Simulation summary

At the DFT-PBE level, CN3V4 (space group Pm-3m, #221) shows a formation energy of -0.9 eV/atom.
According to DFT-PBEsol, Cd2Pb6S3Se5 (space group Pm, #6) has a formation energy of -0.5 eV/atom.
At the PET-OMat-S (machine-learned potential) level, ReW3 (space group P4/mmm, #123) shows a formation energy of 0.0 eV/atom.
According to MS2, SSeW (space group P-3m1, #164) (remark: doubtful: it includes the strain energy of another functional's geometry) has a formation energy of -0.7 eV/atom.
According to PET-OMat-S (machine-learned potential), As2CaSi2Zr (space group Imm2, #44) has a formation energy of -0.3 eV/atom.
At the PET-OMAD-S (machine-learned potential) level, Ta6ZrC7 (space group Immm) shows a formation energy of -0.7 eV/atom.
According to DFT-PBE, ordered Hf1.5Ti1.5C2 (space group P3m1, #156) (remark: doubtful: it includes the strain energy of another functional's geometry) has a formation energy of -0.7 eV/atom.
At the DFT-PBEsol level, ScAl5N6 (space group P3m1) shows a formation energy of -1.5 eV/atom.
According to DFT (LDA), GaN2Y (space group P3m1, #156) has a formation energy of -1.1 eV/atom.
According to DFT-PBE, FeO6Pb2Ta (space group Fm-3m, #225) (remark: not the ground state) has a formation energy of -1.7 eV/atom.
At the DFT (LDA) level, In2ScAlN4 (space group Pm) (remark: doubtful: it includes the strain energy of another functional's geometry) shows a formation energy of -1.1 eV/atom.
At the DFT-PBEsol level, CoFe (space group Pm-3m, #221) shows a formation energy of 0.0 eV/atom.